Calculated properties

With r²SCAN+rVV10, we obtain for a top La atom (originally bonded to 8 Cl) carrying 1 SCH3 (the surface has 1 Cl fewer) on (10-10) LaCl3 (1.96 nm² slab cell) a Bader partial charge on the lanthanum atom of 2.12 e, a combined Bader charge of the ligands of -0.58 e, an outward relaxation of the La atom of 0.02 Å, a shortest La–surface bond length of 2.89 Å and a residual coordination number of the La atom to the surface of 7.